DFT results

r2SCAN ΔSCF on r2SCAN+rVV10 geometries run on amorphous Ta2O5 with 4.7 OH per nm², N atom (in C8H20N2OTa; bonded to 2 C and Ta) of the adsorbed product of the step O-Ta(NtBu)(NEt2)2* + H2O → O-Ta(NtBu)(NEt2)(OH)* + HNEt2 (earlier: Ta(NtBu)(NEt2)3 binds at O-H and loses NEt2 as HNEt2), coverage 0.79 per nm² (remark: its lab check passed, but had no case like this; one small patch, and a learned potential made the glass; the surface is metastable, as it has a lower form; the product may have lower forms) finished: E_B(N 1s) (adsorbate-free surface E_vac = 0, calibrated to one experimental line) = 402.90 eV
PBEsol ΔSCF on r2SCAN+rVV10 geometries run on hydroxylated (-111) surface of monoclinic ZrO2 with 4.5 bridging OH groups per nm², N atom (bonded to 3 F, and to Zr of the surface) of intact adsorbed NF3, θ = 0.75 nm⁻² (remark: its lab check passed, but had no case like this; at best metastable, as a reacted form is lower; less sure, as electrons probably drifted into a level that the hole pulls down; functionals disagree widely) finished: E_B(N 1s) (adsorbate-free surface E_vac = 0, calibrated to one experimental line) = 411.89 eV
PBEsol ΔSCF on r2SCAN+rVV10 geometries run on α-cristobalite SiO2(101) with 2.4 OSiMe3 and 2.4 OH per nm², N atom (in a molecule with no bond to the surface; bonded to 2 H and N) of intact adsorbed N2H4, coverage 0.61 per nm² (remark: its lab check passed, but had no case like this; one of several forms of this termination) finished: E_B(N 1s) (adsorbate-free surface E_vac = 0, calibrated to one experimental line) = 404.62 eV
PBEsol ΔSCF on r2SCAN+rVV10 geometries run on hydroxylated cubic bixbyite In2O3(111) (3.4 bridging OH/nm²), N atom (in C8H24N4Ta; bonded to 2 C and Ta; accepting an H bond from O; one of 2 alike) of the adsorbed product of the step O-H* + Ta(NMe2)5 → O-Ta(NMe2)4* + HNMe2, θ = 0.56 nm⁻² (remark: its lab check passed, but had no case like this; the product may have lower forms) finished: E_B(N 1s) (adsorbate-free surface E_vac = 0, calibrated to one experimental line) = 402.50 eV